1. Si(111):H (1 H per top Si), etch step (*Si)GeH2(OH) + H(g) → *Si• + GeH3(OH)(g) (H• breaking the last Ge-Si back bond, from the Ge side), 1.15 nm² surface cell: r²SCAN+rVV10 (remark: not checked against measurements) binding energy of the reactant to the surface (negative if bound) -0.10 eV, ΔE_rxn with reactants and products at infinite separation -0.79 eV, energy change on forming the adsorbed products from the separated reactants -1.06 eV, energy required to desorb the volatile reaction product 0.26 eV
2. β-ZrF₄(-111) slab, ligand transfer F* + Al(C2H5)3 → C2H5* + AlF(C2H5)2, which hands C2H5 to a top Zr atom (originally bonded to 6 F), 1.80 nm² surface cell: r²SCAN+rVV10 (remark: not checked against measurements) initial-state adsorption energy E_ads (negative values indicate binding) -1.10 eV, ΔE (separated reactants → separated products) 0.10 eV, energy of the adsorbed product state with respect to the separated reactants -0.92 eV, energy of the desorbed gaseous product relative to its adsorbed state 1.02 eV
3. amorphous Si3N4 with 4.3 NH2 and 4.3 NH per nm², reaction N-H* + InMe3 → N-InMe2* + CH4 (first ligand exchange), 1.16 nm² supercell: r²SCAN+rVV10 (remark: not checked against measurements; one patch of a glass that a learned potential made) initial-state adsorption energy ΔE_ads (negative if energetically favourable) -1.27 eV, E(separated products) − E(separated reactants) at the best site found -1.76 eV
4. hydroxylated monoclinic HfO₂ (-111) with terminal OH, bridging OH and H₂O densities of 2.3, 2.3 and 2.3 nm⁻² respectively, reaction O-H* + GaMe3 → O-GaMe2* + CH4 (first ligand exchange), 1.31 nm² surface cell: ωB97M-V//r²SCAN+rVV10 (remark: not checked against measurements; other bonds change too) binding energy before reaction (negative if bound) -1.07 eV
5. Ge(110):H (1 H per top Ge), etch step (*Ge)(*GeH)2GeH + NH3(g) → (*GeH)2GeH(NH2) + *GeH (NH3 breaking the Ge-Ge back bond), 1.36 nm² surface cell: HSE06-D3(BJ)//r²SCAN+rVV10 (remark: not checked against measurements) binding energy of the reactant to the surface (negative if bound) -0.16 eV, energy change on forming the product from the separated reactants 0.94 eV, reaction energy E_rxn of product formation at the best site located, referenced to infinitely separated reactants 0.88 eV
6. TiN(111) capped by a complete NH layer occupying the next N layer's sites, reaction N-H* + Zr(NMe2)4 → N-Zr(NMe2)3* + HNMe2 (first ligand exchange), 0.93 nm² surface cell: RPBE//r²SCAN+rVV10 (remark: not checked against measurements) binding energy before reaction (negative if bound) 0.80 eV, energy of the separated products relative to the separated reactants 0.82 eV, energy of the separated products relative to the separated reactants, at the best site found 0.58 eV, pre-desorption reaction energy, from separated reactants to adsorbed products 2.19 eV, energy needed to release the adsorbed product into the gas phase -1.37 eV
7. 4H-SiC(000-1), with one H on each top C atom, etch step (*Si)CH3 + H(g) → *Si• + CH4(g) (H• breaking the last C-Si back bond, from the C side; once the site has reacted with 2 H2), 0.98 nm² cell: rev-vdW-DF2//r²SCAN+rVV10 (remark: not checked against measurements; on the hexagonally stacked one of this polytype's two terraces) binding energy of the reactant to the surface (negative if bound) -0.10 eV
8. clean GaAs(001) β2(2×4), reaction CBr4(g) → CBr3* + Br* (dissociative adsorption) at the two atoms of one dimer (bare As and bare As), dimer of the uppermost layer, lateral cell area of 2.55 nm²: RPBE//r²SCAN+rVV10 (remark: not checked against measurements; the adsorbed state is at another site) binding energy before reaction (negative if bound) 0.24 eV